Within r²SCAN+U, CuCo2FeO5 (space group Cm) is found to have a volume of 10.2 Å³/atom.